DFT results

At the PBEsol+DMFT level, WRu3Al2 (P4/mmm) (+2% biaxial strain in the (100) plane, other dimensions held) shows a calculated E<sub>gap</sub> of 0.00 eV.